Computed values

When methoxytrimethylsilane adsorbed on methylated a-SiO₂ representing SiOCH, with surface densities of 2.8 nm⁻² for Si-CH₃ and 1.4 nm⁻² for OH (supercell area of 1.45 nm²) is calculated with r2SCAN+rVV10 (remark: one patch of a glass that a learned potential made; the slab may have a lower form), the nearest-neighbor distance from the molecule's O to surface H is 1.69 Å and the net Bader charge of the adsorbed molecule is 0.04 e.